Formula  Space group  Case  Theory  Result
tetragonal AlAg2BSe4  #82  (101) surface  DFT (r2SCAN)  surface energy 0.29 J/m²
orthorhombic Ac3AlO6 (actinium aluminum oxide)  #36  -  DFT (r2SCAN)  volume per atom 17.1 A^3/atom
Th2O2S  P-3m1  (10-14) surface  DFT (r2SCAN)  work function φ 1.97 eV
CaGdLuO4  Imma  -  DFT (r2SCAN)  ΔHf -3.56 eV per atom